According to PET-OMAD-S (machine-learned potential), In2Ga5P6Sb (space group R3m) (on the lattice of In2Ga5As6Sb) has a min. optical phonon freq. at Γ (imag. as negative) of 31.35 1/cm.
According to MACE-MPA-0 (machine-learned potential), AsMoP (space group Cmc2_1) ((001) in-plane biaxial strain of -2.25%, no out-of-plane cell relaxation) has a min. optical phonon freq. at Γ (imag. as negative) of 138.5 1/cm.
According to PBEsol, CaCdSi2N4 (space group I-4) has a min. optical phonon freq. at Γ (imag. as negative) of 136.7 1/cm, a ⟨ε∞⟩ of 5.571, a directionally averaged long-wavelength refractive index of 2.360 and a Δn (ne − no) of -0.053.
According to PET-OMat-S (machine-learned potential), AgAuSn8 (space group C222) has a min. optical phonon freq. at Γ (imag. as negative) of 20.71 1/cm.